Calculated properties

1. Si5C4Ge [Cm, monoclinic], phosphorus substitutional on silicon (PSi) (site 3 of 5), substituted fraction x = 1/15: r2SCAN+D3(BJ) electronic density of states near the Fermi level (within about 0.4 eV) 0.127 states/eV per atom
2. AlGaTi4C2 [P-6m2, hexagonal], boron substitutional on carbon (BC), substituted fraction x = 1/8: PBEsol electronic density of states near the Fermi level (within about 0.4 eV) 0.414 states/eV per atom